Computed values

compound & space group & system & functional & remark & result \\
\hline
Zr5Al2C3 & C2/m, No. 12 & hafnium replacing zirconium (site 3 of 3), 1 out of 15 & DFT (PBE) & - & average DOS within approximately ±0.4 eV of the Fermi level 0.333 states/eV per atom \\
SeS3 & Im-3m, No. 229 & - & AM05 & - & average DOS within approximately ±0.4 eV of the Fermi level 0.474 states/eV per atom \\
Si2CGe & P3m1 & - & GFN1-xTB (tight binding) & - & average DOS within approximately ±0.4 eV of the Fermi level 0.076 states/eV per atom \\
CoNiSi4 & R-3m, No. 166 & - & DFT (PBE) & - & average DOS within approximately ±0.4 eV of the Fermi level 0.179 states/eV per atom \\
NiCuSb2 & P-3m1, No. 164 & - & DFT (PBEsol) & - & average DOS within approximately ±0.4 eV of the Fermi level 0.394 states/eV per atom \\
TaW2N3 & R32, No. 155 & - & WC & - & average DOS within approximately ±0.4 eV of the Fermi level 0.440 states/eV per atom \\
C15 Laves phase BaRh2 & - & neutral rhodium monovacancy, 24-site supercell & DFT (r2SCAN) & doubtful: the average over energy may be far from the value at the Fermi level itself, and can even change the other way & average DOS within approximately ±0.4 eV of the Fermi level 1.111 states/eV per atom \\
NbWSe4 & P-6m2 & - & rVV10 & - & average DOS within approximately ±0.4 eV of the Fermi level 0.413 states/eV per atom \\
TiNbSi4 & F222 & - & PW91 & - & average DOS within approximately ±0.4 eV of the Fermi level 0.279 states/eV per atom \\
TiW2 & Cmmm & neutral Ti vacancy, 36-atom cell & DFT (PBE) & - & average DOS within approximately ±0.4 eV of the Fermi level 0.950 states/eV per atom \\
B1 ZrN & - & hafnium replacing zirconium, 1 out of 16 & AM05 & - & average DOS within approximately ±0.4 eV of the Fermi level 0.309 states/eV per atom \\
rock-salt TiN & Fm-3m, No. 225 & zirconium replacing titanium, dopant: Zr, 6.25% & DFT (PBE) & - & average DOS within approximately ±0.4 eV of the Fermi level 0.388 states/eV per atom \\
Ni3Cu3Sb2 & P-4m2, No. 115 & bismuth replacing antimony (next to 8 Cu and 4 Ni), 1 out of 8 & DFT (r2SCAN) & - & average DOS within approximately ±0.4 eV of the Fermi level 0.484 states/eV per atom \\
HfZr2TiN4 & P2/m & - & r2SCAN+SOC & - & average DOS within approximately ±0.4 eV of the Fermi level 0.363 states/eV per atom \\
Hf2Ta3NbN6 & P-6m2, No. 187 & neutral antisite tantalum on the hafnium sublattice, 48-site supercell & DFT (r2SCAN) & - & average DOS within approximately ±0.4 eV of the Fermi level 0.262 states/eV per atom \\
NbAsP & C2/m, No. 12 & chlorine replacing phosphorus, 1 out of 12 & DFT (PBE) & - & average DOS within approximately ±0.4 eV of the Fermi level 0.223 states/eV per atom \\
Cd4Mg2S3Se3 & P-3m1, No. 164 & - & vdW-DF-C09 & doubtful & average DOS within approximately ±0.4 eV of the Fermi level 0.079 states/eV per atom \\
Sr2TiNbO6 & I4/m, No. 87 & - & BLYP & - & average DOS within approximately ±0.4 eV of the Fermi level 0.215 states/eV per atom \\
Ti3Co2NiSi3 & Amm2, No. 38 & - & DFT (PBE) & - & average DOS within approximately ±0.4 eV of the Fermi level 0.768 states/eV per atom \\
SrCuP & P6_3/mmc, No. 194 & neutral antisite copper on the phosphorus sublattice, 24-site supercell & DFT (PBE) & doubtful & average DOS within approximately ±0.4 eV of the Fermi level 0.237 states/eV per atom \\
HfSn2Te3S2Se & - & sheet & DFT (PBE) & - & average DOS within approximately ±0.4 eV of the Fermi level 0.252 states/eV per atom \\
B27 TiSi & - & - & DFT-LDA & - & average DOS within approximately ±0.4 eV of the Fermi level 0.414 states/eV per atom \\
NbWS3Se & P3m1, No. 156 & bromine replacing sulfur (site 3 of 3), dopant: Br, 16.7% & vdW-DF & - & average DOS within approximately ±0.4 eV of the Fermi level 0.588 states/eV per atom \\
SnReS4 & P-6m2 & I substituting for S (next to 3 Re), 1 in 16 & PBE+D3(BJ) & - & average DOS within approximately ±0.4 eV of the Fermi level 0.454 states/eV per atom \\
WMoN2 & P3m1 & O substituting for N (site 4 of 4), 6.25% O & DFT-LDA & - & average DOS within approximately ±0.4 eV of the Fermi level 0.412 states/eV per atom \\
PbSiGe2 & R3m, No. 160 & - & SCAN & - & average DOS within approximately ±0.4 eV of the Fermi level 0.142 states/eV per atom \\
Ni3Si & Pm-3m, No. 221 & - & DFT (PBE) & doubtful & average DOS within approximately ±0.4 eV of the Fermi level 0.511 states/eV per atom \\
NbMoAl10 & R-3, No. 148 & neutral antisite molybdenum on the niobium sublattice, 48-site supercell & rev-vdW-DF2 & - & average DOS within approximately ±0.4 eV of the Fermi level 0.217 states/eV per atom \\
pyrite-type AuSb2 & - & bismuth replacing antimony, dopant: Bi, 12.5% & DFT (r2SCAN) & - & average DOS within approximately ±0.4 eV of the Fermi level 0.402 states/eV per atom \\
ordered Ta0.5Nb0.5N & P321, No. 150 & - & vdW-DF-cx & - & average DOS within approximately ±0.4 eV of the Fermi level 0.124 states/eV per atom \\
gamma′-Fe3PdN & - & oxygen replacing nitrogen, dopant: O, 25% & DFT (PBE) & - & average DOS within approximately ±0.4 eV of the Fermi level 0.872 states/eV per atom; spin polarization near E_F -62.70 %; total magnetization of the cell 32.27 μ_B; maximum site-projected spin moment 2.594 μ_B \\
zeta′-Au5Sn & - & neutral antisite tin on the gold sublattice (next to 9 Au and 3 Sn), 24-site supercell & DFT-LDA & doubtful & average DOS within approximately ±0.4 eV of the Fermi level 0.298 states/eV per atom \\